Computed values

At the DD-PBE0 on HSE06 geometries level, the ($\mathrm{Ga_{Si}}$–$\mathrm{Fe_{i}}$) defect complex in elemental silicon (Si) (charge 0, spin 3/2, about C3v symmetry, nucleus: Si with 3 Si at 2.35 to 2.39 Å, 1 Ga at 2.44 Å and 1 Fe at 2.69 Å, 2.69 Å from the atom with the most spin, mean of 3 alike) shows a net spin on the atom (in its Voronoi cell) of 0.031 electrons.

At the r2SCAN on HSE06 geometries level, the ($\mathrm{V_{Si}}$–$\mathrm{H_{i}}$) defect complex in disilicon dinitride oxide (Si$_2$N$_2$O) in Cmc2$_1$ (charge -2, spin 1/2, about C1 symmetry, nucleus: Si with 1 O at 1.63 Å and 3 N at 1.70 to 1.75 Å, 1.7 Å from the atom with the most spin) shows a net spin on the atom (in its Voronoi cell) of 0.013 electrons.

According to DD-PBE0 on HSE06 geometries, the $\mathrm{Ga_{Si}}$ defect in 4H-carborundum in P6$_3$mc (4H polytype, charge 0, spin 1/2, on the hexagonal site of Si, about C1 symmetry, nucleus: Si with 4 C at 1.87 to 1.90 Å, 4.86 Å from the atom with the most spin) has a net spin on the atom (in its Voronoi cell) of 0.009 electrons.

At the r2SCAN on HSE06 geometries level, N on O's site next to interstitial F in α-quartz SiO2 in P3221 (charge -1, spin 1/2, about C1 symmetry, nucleus: F with 1 Si at 1.72 Å, part of the defect, 2.22 Å from the atom with the most spin) shows a net spin on the atom (in its Voronoi cell) of 0.089 electrons.

At the HSE06 level, the $\mathrm{Ge_{i}}$ defect in germanium (Ge) (at the measured lattice, charge +1, spin 1/2, about Cs symmetry, nucleus: Ge with 4 Ge at 2.44 to 2.46 Å, 3.39 Å from the atom with the most spin, mean of 2 alike) (remark: this charge is never the stable one) shows a net spin on the atom (in its Voronoi cell) of 0.016 electrons, a net s spin on the atom (in its PAW sphere) of 0.003 electrons and a net d spin on the atom (in its PAW sphere) of 0.003 electrons.

At the r2SCAN on HSE06 geometries level, Sn on Hf's site next to a vacancy of O in monoclinic HfO2 in P21/c (charge +1, spin 1/2, on the O site with 3 Hf at a mean 2.08 Å, about C1 symmetry, nucleus: Hf with 6 O at 2.01 to 2.21 Å, 3.38 Å from the atom with the most spin) (remark: this charge is never the stable one) shows a net spin on the atom (in its Voronoi cell) of 0.030 electrons.

According to DD-PBE0 on HSE06 geometries, C on Si's site next to C on Si's site in beta-Si3N4 in P63/m (charge +1, spin 1/2, about Cs symmetry, nucleus: Si with 4 N at 1.72 to 1.76 Å, 3.11 Å from the atom with the most spin, mean of 2 alike) has a net spin on the atom (in its Voronoi cell) of 0.000 electrons.

At the DD-PBE0 on HSE06 geometries level, the ($\mathrm{V_{As}}$–$\mathrm{H_{i}}$) defect complex in gallium monoarsenide (GaAs) (charge +1, spin 1/2, about Cs symmetry, nucleus: Ga with 1 H at 1.60 Å and 3 As at 2.45 to 2.46 Å, 3.94 Å from the atom with the most spin) (remark: this charge is never the stable one) shows a net spin on the atom (in its Voronoi cell) of 0.029 electrons.

According to DD-PBE0 on HSE06 geometries, the $\mathrm{V_{Si}}$ defect in zinc-blende SiGe (an ordered alloy, charge -3, spin 1/2, about C2v symmetry, nucleus: Ge with 3 Si at 2.43 to 2.47 Å, with the most spin, mean of 2 alike) has a net spin on the atom (in its Voronoi cell) of 0.172 electrons.

At the HSE06 level, Ti on Ga's site in wurtzite GaN in P63mc (charge 0, spin 1/2, about Cs symmetry, nucleus: Ti with 4 N at 1.99 to 2.04 Å, part of the defect and with the most spin) shows a net spin on the atom (in its Voronoi cell) of 0.884 electrons, a net s spin on the atom (in its PAW sphere) of 0.007 electrons, a net p spin on the atom (in its PAW sphere) of 0.005 electrons and a net d spin on the atom (in its PAW sphere) of 0.842 electrons.

At the r2SCAN on HSE06 geometries level, the $\mathrm{V_{Ga}}$ defect in gallium monophosphide (GaP) (charge -2, spin 1/2, about C3v symmetry, nucleus: Ga with 4 P at 2.36 to 2.39 Å, 2.36 Å from the atom with the most spin, mean of 3 alike) shows a net spin on the atom (in its Voronoi cell) of 0.008 electrons.

At the PBEsol on HSE06 geometries level, the ($\mathrm{F_{O}}$–$\mathrm{Li_{Zn}}$) defect complex in indium gallium zinc oxide (InGaZnO$_4$) in P2/m (Ga and Zn ordered in rows, charge +2, spin 1, on the O site with 3 In and 1 Zn at a mean 2.12 Å, about C1 symmetry, nucleus: F with 1 Li at 2.04 Å and 3 In at 2.29 to 2.33 Å, part of the defect, 2.79 Å from the atom with the most spin) shows a net spin on the atom (in its Voronoi cell) of 0.006 electrons.

According to DD-PBE0 on HSE06 geometries, the $\mathrm{H_{i}}$ defect in cubic yttrium(III) oxide in Ia$\bar{3}$ (charge 0, spin 1/2, about C3 symmetry, nucleus: Y with 6 O at 2.27 to 2.29 Å, 4.38 Å from the atom with the most spin, mean of 3 alike) (remark: this charge is never the stable one) has a net spin on the atom (in its Voronoi cell) of 0.001 electrons.